Calculated properties

| Compound | Space group | System | Theory | Remark | Result |
|---|---|---|---|---|---|
| TbPdAl | P-62m | (10-10) surface, ending in Tb over Pd | r2SCAN meta-GGA | - | surface energy per unit area 1.45 J m⁻² |
| Bi3InSn2Se8 | C2/m | Sn vacancy, in the growth that favours it most | r2SCAN+rVV10 with HSE06 band edges | further charges may be stable | formation energy in the +2 charge state with the Fermi level at the valence band maximum 1.23 eV; formation energy in the +1 charge state with the Fermi level at the valence band maximum 1.84 eV; formation energy in the 0 charge state with the Fermi level at the valence band maximum 1.74 eV; formation energy in the -1 charge state with the Fermi level at the valence band maximum 1.91 eV; formation energy in the -2 charge state with the Fermi level at the valence band maximum 2.04 eV |
| scheelite-type YVO₄ | - | vanadium self-interstitial | r2SCAN with HSE06 band edges | - | transition level ε(+/2+) measured from the VBM 2.68 eV; transition level ε(+/2+) measured down from the CBM 1.72 eV; transition level ε(0/+) measured from the VBM 3.09 eV; transition level ε(0/+) measured down from the CBM 1.31 eV; transition level ε(-/0) measured from the VBM 3.72 eV; transition level ε(-/0) measured down from the CBM 0.68 eV |
| C1b MnRhSb(100) surface | - | terminated by Rh over MnSb and, on the other side, terminated by MnSb over Rh | r2SCAN meta-GGA | - | mean specific surface energy 1.41 J m⁻²; mean tensile surface stress τ (in-plane average) 1.3 N/m |
| YCuW₂O₈ | P1̄, #2 | Mg atom occupying an Y lattice site (Mg_Y) | r2SCAN with HSE06 band edges | further charges may be stable | transition level ε(-/0) measured from the VBM 0.45 eV; transition level ε(-/0) measured down from the CBM 1.92 eV |
| ordered GaSb₀.₅P₀.₅ | I4̄2d, #122 | Sb self-interstitial (Sbᵢ) | r2SCAN with HSE06 band edges | - | number of unpaired electrons (q = +1) 0.00; number of unpaired electrons (q = 0) 1; number of unpaired electrons (q = -1) 0.00 |
| Sm(IO3)3 | P21/c | N on O's site, site 4e at 0.36 0.66 0.05 | HSE06 hybrid DFT | 4f levels left out | transition level ε(2+/3+) measured from the VBM 0.22 eV; transition level ε(2+/3+) measured down from the CBM 4.77 eV; transition level ε(-/0) measured from the VBM 2.93 eV; transition level ε(-/0) measured down from the CBM 2.06 eV |
| ordered Ge₀.₅Si₀.₅S₂ | I4̄, #82 | antisite S on the Si sublattice (S_Si) | r2SCAN with HSE06 band edges | - | transition level ε(+/2+) measured from the VBM 0.65 eV; transition level ε(+/2+) measured down from the CBM 2.93 eV; transition level ε(0/+) measured from the VBM 1.24 eV; transition level ε(0/+) measured down from the CBM 2.34 eV; transition level ε(-/0) measured from the VBM 2.44 eV; transition level ε(-/0) measured down from the CBM 1.14 eV |
| YB₃O₆ | Ibam, #72 | Be atom occupying a B lattice site (Be_B), crystallographic site 4b, atomic coordinates (0.5, 0, 0.25) | r2SCAN with HSE06 band edges | further charges may be stable | transition level ε(-/0) measured from the VBM 1.47 eV; transition level ε(-/0) measured down from the CBM 5.46 eV |
| Ba₃AlO₄F(010) surface | Pnma, #62 | terminated by Ba over O | r2SCAN meta-GGA | - | isotropic part of the surface stress tensor (positive for tension) 1.4 N/m |
| BiAsS₃(001) surface | Pnma, #62 | terminated by S over Bi, from the bulk band edges | HSE06 hybrid DFT | - | electron affinity (EA) 4.41 eV |
| Cu₂GaAlO₄ | P3̄m1, #164 | Mg atom occupying a Ga lattice site (Mg_Ga), defect formation energy minimized over growth conditions | r2SCAN with HSE06 band edges | further charges may be stable | formation energy in the -1 charge state with the Fermi level at the valence band maximum 1.32 eV |
| Li2HfF6 | P-31m | - | r2SCAN with HSE06 band edges | only lower bounds | Fermi-level limit for hole doping measured upward from the top of the valence band 1.35 eV; n-type pinning energy below the conduction band minimum 1.61 eV |
| Ca₁₃Al₁₄ | C2/m, #12 | neutral Ca vacancy (V_Ca), 2a position, fractional coordinates 0, 0, 0, calcium-rich environment | r2SCAN meta-GGA | - | energy of formation with atoms fixed at their unrelaxed positions 1.51 eV |
| BaCa₂MgSi₂O₈(101̄0) surface | P3̄, #147 | terminated by half a plane of BaMg over O, from the bulk band edges | HSE06 hybrid DFT | - | electron affinity (EA) -1.28 eV |
| stannite-type Cu₂FeGeSe₄(101) surface | - | terminated by half a plane of Ge over Se, from the bulk band edges | r2SCAN meta-GGA | - | ionization potential 5.42 eV |
| alpha-ZnP₂O₆(100) surface | C2/c, #15 | terminated by 2 O over P and O, from the bulk band edges | r2SCAN meta-GGA | - | ionization potential 10.94 eV |
| ordered ZnTe₀.₅Se₀.₅ | R3m, #160 | F atom occupying a Se lattice site (F_Se) | HSE06 hybrid DFT | - | transition level ε(-/+) measured from the VBM 1.31 eV; transition level ε(-/+) measured down from the CBM 0.24 eV |
| sapphire (Al₂O₃) | - | C-vacancy pair (C_Al–V_Al) | HSE06 hybrid DFT | - | magnetic moment (q = -1) 1 Bohr magnetons; magnetic moment (q = -2) 0 Bohr magnetons |
| quartz (SiO₂) | P3₂21, #154 | vacancy-Li pair (V_Si–Liᵢ) | PBE0 | the host may rearrange around v_Si–Li_i(0) | binding energy of the complex (V_Si′ + Liᵢ• -> (V_Si-Liᵢ)×, > 0 is attractive) 2.38 eV |
| ordered Cd₀.₅Zn₀.₅Se(301̄) surface | Cm, #8 | terminated by Cd₂Zn₂Se₃ over Se, from the bulk band edges | HSE06 hybrid DFT | - | ionization potential 6.24 eV |
| cubic GaAs | - | Cu-Te pair (Cu_Ga–Te_As) | HSE06 hybrid DFT | shallow levels aren't counted | most positive stable charge state 0 e; minimum stable charge -1 e |
| HfZrO4 | Pc | La on Zr's site next to Sr on Hf's site, an ordered alloy | PBE0 | - | binding energy of the complex (La_Zr× + Sr_Hf× -> (La_Zr-Sr_Hf)×, > 0 is attractive) 0.38 eV; binding energy of the complex (La_Zr′ + Sr_Hf× -> (La_Zr-Sr_Hf)′, > 0 is attractive) 0.34 eV; binding energy of the complex (La_Zr′ + Sr_Hf′′ -> (La_Zr-Sr_Hf)′′′, > 0 is attractive) -0.17 eV |
| Hf5Al3N | P63/mcm | dilute Nb solute | r2SCAN meta-GGA | it replaces Hf | solution energy referenced to the solute chemical potential at saturation -0.09 eV; ΔV -4.4 Å³ per solute atom |